With harmonic transition-state theory on RPBE//rev-vdW-DF2, we obtain for the reaction MoBr2* + H* → MoBr* + HBr* on Mo(111) (remark: probably too high; no saddle, and the path may rise further) a log10 of the forward rate constant in s⁻¹ (200 °C, per site at unit coverages) of -11.2, a log10 of the forward rate constant in s⁻¹ (300 °C, per site at unit coverages) of -6.7, a log10 of the forward rate constant in s⁻¹ (400 °C, per site at unit coverages) of -3.5 and a log10 of the backward rate constant in s⁻¹ (300 °C, per site at unit coverages) of 12.5.